{"formula": "α-quartz GeO2", "sg": "P3121", "case": "P on Ge's site next to Si on Ge's site", "xc": "r2SCAN", "remark": "P_Ge–Si_Ge(-1) has rearranged away from the named sites; the host may rearrange around P_Ge–Si_Ge(-1)", "metastable acceptor level (0/−1) above Ev [eV]": 3.98}